DFT results

Si: silicon with 1 B and 2 O added, and 2 Si removed, in charge state −1, structure efa227 by PBEsol → energy difference ΔE with respect to the starting configuration 0.38 eV
NC–Si–Si–OH dimers by GGA-PBE → combined strain and steric hindrance energy -0.07 eV per dimer